crystal & symmetry & case & method & electronic density of states near the Fermi level (within about 0.4 eV) [states/eV per atom] \\
\hline
Sr$_{2}$Rh$_{5}$Zn$_{5}$ & Pmmm & neutral missing zinc atom (next to 4 Rh and 4 Zn), cell size N$_{atoms}$ = 24 & SOGGA & 0.744 \\